Calculated properties

formula & case & functional & remark & ²H quadrupolar coupling constant (C_Q) [MHz] & EFG tensor asymmetry \\
\hline
amorphous In-Zn oxide (In:Zn = 1:3) & H atom (neighbours Zn at 1.69 Å (which has 3 O), In at 1.87 Å (4 O); nearest O at 2.66 and 2.79 Å) at an O vacancy holding one H (charge +1; as H on metal; the missing O was bonded to 2 In and 2 Zn; nearest metals Zn at 1.8 Å, In at 2.2 Å, In at 2.4 Å, Zn at 2.6 Å and Zn at 3.0 Å) & DFT-r2SCAN & such values missed their lab check, which had only other elements; a learned potential made the glass & 0.068 & 0.28 \\
InGaZnO$_{4}$ quenched into the amorphous state at 270 K ps⁻¹ & H atom (neighbours Zn at 1.61 Å (which has 3 O), Zn at 1.64 Å (2 O); nearest O at 2.93 and 3.04 Å) at an O vacancy holding two H (charge 0; as two H on metals; the missing O was bonded to 3 Zn; nearest metals Zn at 1.6 Å, Zn at 2.1 Å, Zn at 2.3 Å, Zn at 3.1 Å and In at 3.7 Å) & HSE06 on r²SCAN geometries & such values missed their lab check, which had only other elements; a learned potential made the glass & 0.105 & 0.10 \\
amorphous In-Ga oxide (In:Ga = 1:1) & H atom (neighbours Ga at 1.60 Å (which has 3 O), In at 1.97 Å (5 O); nearest O at 2.50 and 2.67 Å) at an O vacancy holding two H (charge 0; as two H on metals; the missing O was bonded to 1 In and 2 Ga; nearest metals Ga at 1.8 Å, In at 2.1 Å, Ga at 2.9 Å, Ga at 3.0 Å and Ga at 3.3 Å) & HSE06 on r²SCAN geometries & such values missed their lab check, which had only other elements; a learned potential made the glass; includes a lasting rearrangement of the glass & 0.081 & 0.26 \\
amorphous phase of In-Ga-Zn-O with 2:2:1 cation stoichiometry & H atom (neighbours Zn at 1.65 Å (which has 3 O), In at 2.03 Å (5 O); nearest O at 2.57 and 2.77 Å) at interstitial H (charge -1; as H on metal; nearest metals Zn at 1.6 Å, In at 2.0 Å, In at 3.3 Å, Ga at 3.4 Å and In at 3.6 Å) & HSE06 on r²SCAN geometries & such values missed their lab check, which had only other elements; a learned potential made the glass; usually not the lowest form at this charge; includes a lasting rearrangement of the glass & 0.068 & 0.16 \\
amorphous phase of In-Ga-Zn-O with 5:1:3 cation stoichiometry & H atom (of a hydroxyl; nearest O at 1.002 and 1.57 Å; its O has Zn at 2.01 Å (which has 4 O), In at 2.17 Å (5 O), In at 2.30 Å (6 O)) at interstitial H (charge +1; as a hydroxyl; nearest metals Zn at 2.2 Å, Ga at 2.5 Å, In at 2.7 Å, In at 2.7 Å and In at 2.7 Å) & DFT-r2SCAN & such values missed their lab check, which had only other elements; a learned potential made the glass; the structure isn't a minimum in HSE06 & 0.189 & 0.03 \\
amorphous In-Ga-Zn oxide (In:Ga:Zn = 10:1:1) & H atom (neighbours Ga at 1.63 Å (which has 3 O), In at 2.39 Å (5 O); nearest O at 2.76 and 2.83 Å) at an O vacancy holding one H (charge +1; as H on metal; the missing O was bonded to 2 In and 1 Ga; nearest metals Ga at 2.0 Å, In at 2.4 Å, In at 2.7 Å, In at 3.1 Å and In at 3.3 Å) & HSE06 on r²SCAN geometries & such values missed their lab check, which had only other elements; a learned potential made the glass & 0.065 & 0.13 \\
amorphous phase of In-Ga-Zn-O with 4:2:3 cation stoichiometry & H atom (of a hydroxyl; nearest O at 1.010 and 1.50 Å; its O has In at 2.08 Å (which has 6 O), In at 2.18 Å (5 O), Zn at 2.27 Å (5 O)) at interstitial H (charge +1; as a hydroxyl; nearest metals Zn at 2.5 Å, Zn at 2.5 Å, In at 2.5 Å, Ga at 2.8 Å and Ga at 2.8 Å) & HSE06 on r²SCAN geometries & such values missed their lab check, which had only other elements; a learned potential made the glass & 0.172 & 0.12 \\
amorphous phase of In-Ga-Zn-O with 5:1:6 cation stoichiometry & H atom (of a hydroxyl; nearest O at 0.978 and 1.64 Å; its O has Zn at 2.09 Å (which has 5 O), In at 2.13 Å (6 O)) at interstitial H (charge -1; as a hydroxyl; nearest metals In at 2.5 Å, In at 2.6 Å, Zn at 2.6 Å, Zn at 2.7 Å and In at 2.9 Å) & LAK on r²SCAN geometries & such values missed their lab check, which had only other elements; a learned potential made the glass; it may ionize in a larger cell; metals trap two of the electrons, and in HSE06 such forms are almost never as stable as charge +1; includes a lasting rearrangement of the glass & 0.238 & 0.10 \\